Calculations on the (114) surface of Ti4ZnAl11 in P4/mmm with r²SCAN yield a WF of 4.50 eV.
With r²SCAN, we obtain for monoclinic BiAuO2 in P2_1/m a volumetric mass density of 10.37 g/cm³, an energy relative to the most stable decomposition products of 49 meV atom⁻¹ and a cohesion energy of 3.66 eV/atom.
With HSE, we obtain for monoclinic Ga2Ge2O7 in C2/c a ΔEf of -1.80 eV/atom.
Calculations on the (010) surface of orthorhombic Ba2Rh5Sn4 in Fmmm with RPBE yield a ΔE_N (RPBE) of 0.62 eV.
With HSE, we obtain for rhombohedral CaPbTe2 in R-3m a theoretical bandgap energy of 2.03 eV.
With r2SCAN+rVV10, we obtain for the (111) surface of monoclinic Na2ZnSnO4 in P2/m a surface energy γ of 0.90 J/m².
With r²SCAN, we obtain for tetragonal MnGaSi in I4/mmm a magnetization M of 0.00 μB/atom.
With r2SCAN+rVV10, we obtain for tetragonal CaCu4Al8 in I4/mmm a magnetization M of 0.00 μB/atom.
With r²SCAN, we obtain for trigonal Sc3PtZn2 in P-3m1 a compression modulus of 103 GPa.
With an optimally tuned hybrid (PBE-based, with a spin-orbit correction), we obtain for BaZn2O3 in Immm an excess of the minimum direct energy gap over Eg as predicted by the optimally tuned hybrid of 0.54 eV.
With r²SCAN, we obtain for hexagonal Lu5Si3N in P6_3/mcm a compression modulus of 99 GPa.
With the study of doping limits (r2SCAN+rVV10, against HSE06's band edges), we obtain for hexagonal Ca2CuZn2P3 in P6_3/mmc an n-type Fermi-level pinning position below the conduction band edge of 0.44 eV, a Fermi-level limit for hole doping, measured upward from the top of the valence band of -0.65 eV and a min(n-type doping limit below CBM, p-type doping limit above VBM) of -0.65 eV.
With r²SCAN, we obtain for Zr3SnO8 in P-43m a mean atomic volume of 11.2 Å³ per atom.
Calculations on orthorhombic CdInAlO4 in Imma with r²SCAN yield a compression modulus of 163 GPa.
With r²SCAN, we obtain for alpha-WO3 in P4/nmm a magnetization M of 0.00 μB/atom.
Calculations on Ti6Ge5 in Ibam with r2SCAN+rVV10 yield a G-modulus of 95 GPa and an E-modulus of 234 GPa.
With r²SCAN, we obtain for orthorhombic Y6CoBi2 in Imm2 a mean atomic volume of 28.2 Å³ per atom.
Calculations on triclinic Ag15AuSn8Te16Se8 in P1 with r2SCAN+rVV10 yield a G-modulus of 11 GPa and an E-modulus of 31 GPa.
Calculations on perovskite YTiO3 with HSE yield a theoretical bandgap energy of 2.13 eV. Measurements on it find a band gap of 1.0 eV (Mott gap, approximate).
Calculations on the (010) surface of orthorhombic Zr2ZnN in Cmcm (sites: 1) with RPA, on RPBE's structures yield an E_ads(H) from the RPA of -0.70 eV.
Calculations on cubic Cs2LiTbCl6 in Fm-3m with a search for hops corrected in HSE06 (with a learned potential, which alone relaxed some or all structures) yield an Em(V_Cl) along the lowest-barrier path (HSE06) of 0.752 eV.
Calculations on tetragonal CdZnTe2 in P-4m2 with HSE yield a valence band complexity factor Nv*K* from HSE06 of 0.8, a HSE06 hole effective mass along the lightest direction of 0.40 mₑ, a HSE06 hole effective mass along the heaviest direction of 0.58 mₑ, a smallest HSE06-calculated vertical energy distance from the hole band to the next band near the VB edge of 0.09 eV, an assured hole Fermi surface complexity factor (HSE06) of 0.8 and an assured valence-band density of states effective mass at the HSE06 level of 0.39 mₑ.
Calculations on Mn5Co6Al in P-3m1 with r²SCAN (remark: the magnetic order is undecided) yield a magnetization M of 1.67 μB/atom.
Calculations on the (30-32) surface of ZrCoGa in P-62m with r²SCAN yield a surface energy γ of 1.99 J/m².